ordered Na2Mg0.5Cd0.5Cl4 (#10) / SevenNet-l3i5 (machine-learned potential) / enthalpy of formation -1.70 eV/atom
TiGeSi (#43) / DFT-LDA (remark: doubtful: it includes the strain energy of another functional's geometry) / enthalpy of formation -0.57 eV/atom
titanium vanadium silicide TiVSi4 (#22) / DFT (PBE) / enthalpy of formation -0.51 eV/atom
AlBAs2 (#12) / DFT (PBE) / enthalpy of formation 0.01 eV/atom
ordered Sr0.5Ca0.5O (#187) / MACE-MPA-0 (machine-learned potential) / enthalpy of formation -2.85 eV/atom
Hf3Ge3N8 (Imm2) / MACE-MPA-0 (machine-learned potential) / enthalpy of formation -0.72 eV/atom
aluminum hafnium zirconium carbide Al4HfZrC5 (#160) / PET-MAD-S 1.6 (machine-learned potential) / enthalpy of formation -0.56 eV/atom
Sc3AlGaN5 (Cmcm) / DFT (PBE) / enthalpy of formation -1.27 eV/atom
scandium aluminum oxide ScAlO3 (#161) / DFT (PBE) (remark: doubtful: it includes the strain energy of another functional's geometry) / enthalpy of formation -3.23 eV/atom
ZrTaS2Se2 (#6), two-dimensional crystal, layer count 1 / PET-MAD-S 1.6 (machine-learned potential) (remark: doubtful: it includes the strain energy of another functional's geometry) / enthalpy of formation -1.33 eV/atom
ordered Ga0.5Al0.5As0.75P0.25 (#42) / PET-MAD-S 1.6 (machine-learned potential) / enthalpy of formation -0.55 eV/atom
In3GaSe3S (Cm) / PBE+D3(BJ) / enthalpy of formation -0.53 eV/atom
molybdenum rhenium sulfide MoReS4 (#8) / rev-vdW-DF2 (remark: doubtful: it includes the strain energy of another functional's geometry) / enthalpy of formation -0.73 eV/atom
ordered Sn0.25Ge0.25Si0.5O2 (#47) / DFT-LDA (remark: doubtful: it includes the strain energy of another functional's geometry) / enthalpy of formation -2.42 eV/atom
hexagonal MnFeP (P-62m) / DFT (PBEsol) / enthalpy of formation -0.63 eV/atom
AuInSn intermetallic (#38) / DFT (r2SCAN) / enthalpy of formation -0.19 eV/atom
NbH (I4/mmm) / PET-MAD-S 1.6 (machine-learned potential) / enthalpy of formation -0.13 eV/atom
ordered WSe1.5S0.5 (#8) / SevenNet-l3i5 (machine-learned potential) (remark: doubtful: it includes the strain energy of another functional's geometry) / enthalpy of formation -0.62 eV/atom
Ag3InS2 (Ibam) / PBE+D3(BJ) (remark: doubtful: it includes the strain energy of another functional's geometry) / enthalpy of formation -0.02 eV/atom
cobalt nickel oxide CoNiO4 (#10), two-dimensional crystal, layer count 1 / DFT (PBEsol) (remark: doubtful: it includes the strain energy of another functional's geometry) / enthalpy of formation -0.88 eV/atom
In3Sn intermetallic (#8) / r2SCAN+D3(BJ)+SOC (remark: doubtful: it includes the strain energy of another functional's geometry) / enthalpy of formation 0.04 eV/atom
Sr2TiRuO6 (I4/m) / DFT (PBE) / enthalpy of formation -2.50 eV/atom
Na2MoO4 (Fd-3m) / WC / enthalpy of formation -2.08 eV/atom; vs measured: formation enthalpy -368 kcal/mol (298 K)
AlB2-type YSi2 / DFT (r2SCAN) (remark: doubtful: it includes the strain energy of another functional's geometry) / enthalpy of formation -0.56 eV/atom
PdCoNi5AgIn4 (#25) / DFT-LDA (remark: doubtful: it includes the strain energy of another functional's geometry) / enthalpy of formation 0.11 eV/atom
ordered Al0.5In0.5P0.5As0.5 (#6) / DFT (PBEsol) / enthalpy of formation -0.34 eV/atom
Au3SbS3 (#161) / SevenNet-l3i5 (machine-learned potential) / enthalpy of formation -0.11 eV/atom
B1 HfN / DFT-LDA / enthalpy of formation -2.41 eV/atom; vs measured: formation enthalpy -88.2 kcal/mol (B1, 298 K)
Si7C (#146) / DFT (PBE) / enthalpy of formation 0.27 eV/atom
Hf4S7O (#1) / SevenNet-l3i5 (machine-learned potential) / enthalpy of formation -1.68 eV/atom
In4Al4P4Sb3As (Cm) / DFT (PBEsol) / enthalpy of formation -0.19 eV/atom
HfSnTeSSe2, sheet / DFT (PBE) / enthalpy of formation -0.74 eV/atom